DFT results

According to revPBE, a sheet of WMoS4 (-2% uniaxial strain along a shortest lattice vector) has an ionisation energy of 5.72 eV.

According to rSCAN, a freestanding sheet of AlAs has an ionisation energy of 5.46 eV.